Computed values

Compound & Symmetry & Case & Functional & Result \\
\hline
antifluorite Li$_{2}$O & - & (111) face & the study of adsorption in HSE06+D4 (starting from r2SCAN's structures) & E$_{ads}$(C) from HSE06+D4 5.27 eV \\
CuPt-ordered AlAs$_{2}$Ga & R3m & (11$\bar{2}$0) face & the study of adsorption in HSE06+D4 (starting from r2SCAN's structures) & E$_{ads}$(C) from HSE06+D4 4.07 eV \\
hexagonal BaLiP & P6$_{3}$/mmc & (10$\bar{1}$0) face & the study of adsorption in HSE06+D4 (starting from r2SCAN's structures) & E$_{ads}$(C) from HSE06+D4 4.00 eV \\
B3 AlSb & - & (110) face & the study of adsorption in HSE06+D4 (starting from r2SCAN's structures) & E$_{ads}$(C) from HSE06+D4 4.13 eV \\
orthorhombic Ni$_{2}$W & Immm & (110) face & the study of adsorption in HSE06+D4 (starting from r2SCAN's structures) & E$_{ads}$(C) from HSE06+D4 1.87 eV; ΔE$_{ads}$(CH$_{3}$) at the HSE06-D4 level -0.31 eV; E$_{ads}$(C) − E$_{ads}$(CH$_{3}$) (HSE06+D4) 2.18 eV \\